Simulation summary

| Crystal | Symmetry | Case | Method | Result |
|---|---|---|---|---|
| Nb2TaCO2 | Cm | +1.5% uniaxial strain along [010], other dimensions held | PBE | density of electronic states g(E) within roughly 0.2 eV on either side of the Fermi level 0.527 states/eV per atom; E(ε) − E(0) 2.964 meV/atom; uniaxial stress (tension positive) 5.872 GPa |
| ordered W0.5Mo0.5N | P-3m1 | +0.5% uniaxial strain along [0001] | PBE | length of lattice vector a 2.853 Å; lattice parameter c 5.780 Å; density 12.54 g cm⁻³; ⟨d_NN⟩ 2.189 Å; distance from molybdenum to the closest atom in its first coordination shell 2.196 Å; maximum first-shell Mo–neighbour separation r_max 2.196 Å |
| Al3Mn6TaAs3 | P-6m2 | -2.4% biaxial strain in the (0001) plane | PBEsol | length of lattice vector a 4.839 Å; lattice parameter c 8.300 Å; density 8.052 g cm⁻³; ⟨d_NN⟩ 2.478 Å; distance from tantalum to the closest atom in its first coordination shell 2.695 Å; maximum first-shell Ta–neighbour separation r_max 3.154 Å |
| W3NbS8 | P-6m2 | - | PBE+D3(BJ) | length of lattice vector a 3.188 Å; lattice parameter c 24.08 Å; density 7.058 g cm⁻³; ⟨d_NN⟩ 2.421 Å; distance from tungsten to the closest atom in its first coordination shell 2.413 Å; maximum first-shell W–neighbour separation r_max 2.414 Å |